Formula & Symmetry & Functional & Result \\
\hline
tetragonal Hf$_2$AuSi$_2$ & P4/mbm & MACE-MPA-0 (machine-learned potential) & shear modulus (Hill average) 46.86 GPa; Young's modulus (Hill average) 126.0 GPa; elastic constant C11 143.0 GPa; elastic constant C12 125.9 GPa; elastic constant C13 123.6 GPa; elastic constant C33 195.9 GPa \\
VH4O2I2 & C2/m & GGA-PBEsol & highest zone-centre vibration of the computed cell 3408 cm⁻¹; largest spin moment on one atom 2.598 μB \\